Formula; Space group; Method; rms vibrational amplitude of Ga in the a direction at 298 K [Å]; rms vibrational amplitude of Ga in the b direction at 298 K [Å]; Square root of the c-axis mean-square displacement (MSD) of Ga at 298 K [Å]; rms vibrational amplitude of O in the a direction at 298 K [Å]; rms vibrational amplitude of O in the b direction at 298 K [Å]; Square root of the c-axis mean-square displacement (MSD) of O at 298 K [Å]
barium lanthanum gallium oxide BaLaGaO₄; P2₁2₁2₁, #19; DFT-r2SCAN; 0.068; 0.075; 0.066; 0.099; 0.104; 0.100